Simulation summary

1. BaLaMn2S5 (P4/mmm), +1.5% biaxial strain in the (001) plane: GGA-PBEsol average in-plane normal stress (+ tensile, − compressive) 2.344 GPa
2. Sr2PbS3 (Immm): GW (G0W0@HSE06) calculated band-gap energy 3.24 eV
3. Bi2Ge2S7 (C2/m): HSE lowest photon energy hν with α ≥ 10 μm⁻¹ 1.958 eV, reflectance R at λ = 589 nm 32.19 %, optical constant n at 589 nm 3.500, Im(ñ) at 589 nm 0.630, optical constant n at 193 nm 1.658, Im(ñ) at 193 nm 1.705
4. C8H12S4 (P-1), at 0.5 GPa: HSE06+D3 electron effective mass m* 2.20 m_0
5. HfTa5C3Ge3 (P3m1): MACE-MPA-0 (machine-learned potential) min. optical phonon freq. at Γ (imag. as negative) -36.10 cm⁻¹
6. Sn5PbSe8 (C2/m): HSE (remark: doubtful: it includes the strain energy of another functional's geometry) ΔH_f -0.35 eV/atom
7. Zr2PdMn3Al2 (P3m1): SOGGA mean atomic volume 15.9 Å^3/atom
8. CaAgSb (P-6m2): SCAN mean density of states in a window of roughly ±0.2 eV centred on E_F 0.155 states/eV per atom
9. ZrRhGa (P-62m): r²SCAN calculated band-gap energy 0.00 eV
10. SrRhIrGe2 (I-4m2), +1% biaxial strain in the (110) plane: HSE mean density of states in a window of roughly ±0.2 eV centred on E_F 0.192 states/eV per atom
11. Sn3ZnSe4 (R-3m): HSE mean density of states in a window of roughly ±0.2 eV centred on E_F 0.038 states/eV per atom
12. Li4Sr4As3P (Pm), at 2 GPa: GGA-PBEsol directional harmonic mean hole mass ⟨1/m_h*⟩⁻¹ 0.308 m_0